## α-aluminum(III) oxide (space group R-3c), O_i–Ga_Al complex, charge 0, atom: Al with 7 O at 1.84 to 2.28 Å, 1.8 Å from the defect
PBEsol ΔSCF on r2SCAN geometries results
remark: such values missed their lab check, which had only other elements
change in aluminum 2p binding energy from its perfect-crystal value: 0.13 eV

## a-Al2O3-coated a-SiO2, Al atom (bonded to 1 H at 1.62 Å and 3 O at 1.71 to 1.81 Å; bonded to the added H; at the interface) at interstitial H (charge -1; 0.3 Å into the amorphous SiO2 from the interface) in a stack
PBEsol ΔSCF on HSE06 geometries results
remark: atoms' shifts narrowly missed their lab check; one small model of the interface; includes a wider rearrangement of the stack; atoms move off their sites; the frozen core made Al's shifts 12% off in test molecules
Al 2p core-level shift (CLS) referenced to the same atom in the defect-free cell: -1.18 eV
Al 2p ΔBE, initial-state part (with defect minus without, same atom): -0.98 eV
core-hole screening contribution to the Al 2p shift with respect to the same atom in the absence of the defect: -0.20 eV

## wurtzite AlN (space group P63mc), interstitial Al, charge -1, atom: Al with 1 N at 1.80 Å and 5 Al at 2.18 to 2.59 Å, part of the defect
r2SCAN ΔSCF results
remark: such values missed their lab check, which had only other elements
change in aluminum 2p binding energy from its perfect-crystal value: -3.06 eV
initial-state Al 2p binding-energy shift with respect to the pristine crystal: -2.27 eV
ΔEB(Al 2p) due to final-state effects (vs. the pristine host): -0.79 eV

## non-crystalline HfO2 confined between the (001) faces of two Ti3AlC electrodes, Al atom (bonded to 8 Ti at 2.65 to 2.92 Å and 1 Hf at 3.13 Å; in the electrode's outer plane) in a stack
PBEsol ΔSCF on r2SCAN geometries results
remark: atoms' shifts narrowly missed their lab check; one small model of the interface; the stack's own moments are left out; the frozen core made Al's shifts 12% off in test molecules
XPS binding-energy shift of Al 2p referenced to the average line in the electrode's interior: -0.31 eV
initial-state (IS) term of the Al 2p core-level shift (CLS) with the mean line inside the electrode set to zero: -0.18 eV
final-state contribution to the Al 2p core-level shift relative to the mean line inside the electrode: -0.13 eV

## amorphous Al2O3 between TiN(001) electrodes, Al atom (bonded to 6 O at 1.84 to 2.18 Å; 4.1 Å into the amorphous Al2O3 from the electrode's outer plane) in a stack
PBEsol ΔSCF on r2SCAN geometries results
remark: atoms' shifts narrowly missed their lab check; one small model of the interface; the stack has a lower, rebuilt form; the shift's zero is unsure by a few tenths of an eV; the frozen core made Al's shifts 12% off in test molecules
ΔEB(Al 2p) relative to the a-Al2O3 average taken 3–5.5 Å from the metal electrode: 0.37 eV
initial-state contribution to the Al 2p core-level shift relative to the mean line in the amorphous Al2O3 at 3 to 5.5 Å from the metal: 0.41 eV
final-state screening component of the Al 2p XPS shift relative to the mean line 3–5.5 Å into the amorphous Al2O3 from the metal: -0.04 eV

## amorphous Al2O3 between Pt(111) electrodes, Al atom (bonded to 3 O at 1.74 to 1.83 Å and 1 Pt at 2.46 Å; 2.3 Å into the amorphous Al2O3 from the electrode's outer plane) in a stack
PBEsol ΔSCF on r2SCAN geometries results
remark: atoms' shifts narrowly missed their lab check; one small model of the interface; the shift's zero is unsure by a few tenths of an eV; the frozen core made Al's shifts 12% off in test molecules
ΔEB(Al 2p) relative to the a-Al2O3 average taken 3–5.5 Å from the metal electrode: -0.41 eV
initial-state contribution to the Al 2p core-level shift relative to the mean line in the amorphous Al2O3 at 3 to 5.5 Å from the metal: 0.13 eV
final-state screening component of the Al 2p XPS shift relative to the mean line 3–5.5 Å into the amorphous Al2O3 from the metal: -0.54 eV

## Al2O3 on gallium-terminated (001) GaAs, Al atom (bonded to 6 O at 1.78 to 2.25 Å; 4.3 Å into the amorphous Al2O3 from the interface) in a stack
PBEsol ΔSCF on HSE06 geometries results
remark: atoms' shifts narrowly missed their lab check; one small model of the interface; the frozen core made Al's shifts 12% off in test molecules
EB − ⟨EB⟩ for Al 2p (average taken inside the amorphous Al2O3): -0.22 eV
Al 2p binding energy shift without final-state screening, measured from the average line inside the amorphous Al2O3: -0.16 eV
final-state screening component of the Al 2p XPS shift from the mean line in the bulk-like region of the amorphous Al2O3: -0.06 eV

## Al2O3/SiO2/Si(001), Al atom (bonded to 4 O at 1.75 to 1.87 Å; 0.7 Å into the amorphous Al2O3 from the SiO2/Al2O3 interface nearest the channel's lower face) in a stack
PBEsol ΔSCF on HSE06 geometries results
remark: atoms' shifts narrowly missed their lab check; one small model of the interface; a final state kept from drawing electrons into an empty level; the frozen core made Al's shifts 12% off in test molecules
EB − ⟨EB⟩ for Al 2p (average taken inside the amorphous Al2O3): 0.78 eV
Al 2p binding energy shift without final-state screening, measured from the average line inside the amorphous Al2O3: 0.72 eV
final-state screening component of the Al 2p XPS shift from the mean line in the bulk-like region of the amorphous Al2O3: 0.06 eV